MgSn5Te6 [C2/m, No. 12] by r2SCAN -> energy of formation -0.37 eV/atom
Pd4CuAg [C2/m, No. 12] by PET-OMAD-S (machine-learned potential) -> energy of formation -0.01 eV/atom
SrLaZn2Si2 [Pmma] by SevenNet-l3i5 (machine-learned potential) -> energy of formation -0.55 eV/atom
Pt5NiSnSi2 [I-4m2, No. 119] by BEEF-vdW -> energy of formation -0.53 eV/atom
Ca2HfO4 [I4/mmm, No. 139] by RPA@r2SCAN -> energy of formation -3.38 eV/atom
KOsAlH6 [P312, No. 149] by MACE-MPA-0 (machine-learned potential) -> energy of formation -0.28 eV/atom
Mo2Ge3 [C2/m, No. 12] by r2SCAN -> energy of formation 0.08 eV/atom
CaSnTe2 [P4/mmm, No. 123] by HSE06 -> energy of formation -1.05 eV/atom
BiAlO3 [Pcca, No. 54] by PBEsol -> energy of formation -2.18 eV/atom
Mo2VSe6 [C2/m, No. 12] by rev-vdW-DF2 -> energy of formation -0.59 eV/atom
BaTiS3 [P3m1] by r2SCAN -> energy of formation -1.57 eV/atom
Ti5In4 [I4/mmm, No. 139] by MACE-MPA-0 (machine-learned potential) -> energy of formation -0.05 eV/atom